Formula & Symmetry & Functional & Result \\
\hline
Ba$_{7}$Nb(BO$_{3}$)$_{6}$ & R$\bar{3}$, No. 148 & HSE06 hybrid DFT & theoretical least direct gap 2.19 eV \\
Tl$_{3}$PuF$_{7}$ & Cm, No. 8 & HSE06 hybrid DFT & theoretical least direct gap 3.16 eV \\
C15H12Br2N2O3 & Cc & r2SCAN+rVV10 & theoretical least direct gap 2.54 eV \\
Sr10(AsO4)6S & P-3 & HSE06 hybrid DFT & theoretical least direct gap 4.18 eV; theoretical band gap with spin-orbit coupling 4.17 eV \\
K$_{3}$NaSn$_{2}$O$_{6}$ & C2/m, No. 12 & HSE06 hybrid DFT & theoretical least direct gap 4.51 eV; theoretical band gap with spin-orbit coupling 4.34 eV; theoretical least direct gap with spin-orbit coupling 4.51 eV \\
KGeH$_{2}$F$_{8}$ & P$\bar{1}$, No. 2 & HSE06 hybrid DFT & theoretical least direct gap 2.76 eV \\
FeH2Cl2 & Cccm & HSE06 hybrid DFT & theoretical least direct gap 3.63 eV \\
Ti$_{2}$O$_{3}$ & Immm, No. 71 & HSE06 hybrid DFT & theoretical least direct gap 1.60 eV \\